Simulation summary

α-Fe2O3 was studied in GGA-PBEsol, where its magnetization M equals 0.00 μ_B/atom. When it is measured, the saturation moment per atom is 0.002 μB (α (hematite), in a saturating field, along perpendicular to [111], weak ferromagnetic moment of canted antiferromagnet).